Simulation summary

W₃MoSe₈ [P6̄m2], I_Se center (site 1 of 4), 1/24 substitution
functional: PBE0
remark: doubtful
total magnetic moment per cell: 0.500 μ_B
highest spin moment of any atom: 0.107 μ_B

rhombohedral lanthanum orthoferrite, neutral V_La center, 30 atoms per supercell
functional: DFT (PBE)
total magnetic moment per cell: 0.996 μ_B
highest spin moment of any atom: 3.561 μ_B

Ba₂LaNbO₆ [C2/m], F_O center (4-fold site), 16.7% F doping
functional: DFT (PBE)
total magnetic moment per cell: 1 μ_B

Cd₂SeTe [P4̄m2], As_Se center, 1/8 substitution
functional: hybrid DFT (HSE06)
remark: doubtful
total magnetic moment per cell: 1 μ_B